We ran r²SCAN on Li₂ZnTiO₄ (space group Pc) and found that its ΔEf is -2.54 eV/atom.
We ran HSE on rubidium lead trichloride (RbPbCl₃) (space group Cmcm) and found that its calculated energy gap is 4.64 eV.
When Rb₇Pt₆Sb₄ (space group R3̄m) is calculated with r²SCAN+rVV10, the volume per atom is 29.5 Å³ per atom.
We ran r²SCAN+rVV10 on alpha-Mg3Bi2 (space group P-3m1) and found that its calculated energy gap is 0.26 eV. When Mg3Bi2 (amorphous) is measured, the optical gap is 0.42 eV (film, annealed at 200 K, 40.4 at.% Bi, optical absorption).
We ran r²SCAN+rVV10 on Ta₄NiSi (space group P4/mcc) and found that its total magnetic moment per atom is 0.00 μB per atom.
We ran HSE on MnF3 (space group C2/m) and found that its ΔEf is -2.66 eV/atom. As measured, MnF3 (C2/c) has a formation enthalpy of -1071.1 kJ/mol, or -2.7753 eV/atom (298 K).
We ran r²SCAN on In₄Hf₃O₁₂ (space group R3) and found that its total magnetic moment per atom is 0.00 μB per atom.
When Cs₂Ag₂F₉ (space group C2/m) is calculated with r²SCAN, the calculated energy gap is 0.99 eV.
We ran HSE on y-yttrium pyrosilicate and found that its calculated energy gap is 7.07 eV.
When KNaCu₂O₄ (space group Pmmn) is calculated with Slack's formula on r²SCAN+rVV10's elastic constants, the lattice thermal conductivity at 300 K from the Slack model is 0.7 W/(m·K).
We ran GGA-PBE on Sr₂VH₆ (space group P3̄m1) and found that its calculated direct band gap is 1.11 eV.
We ran r²SCAN on Ca2TiReO6 (space group P-1) and found that its maximum magnetic moment on an individual atom is 0.89 μ_B, its μ_0M_s is 0.00 T and its energy of the lowest non-ferromagnetic order relative to the ferromagnetic state is -121 meV per magnetic atom.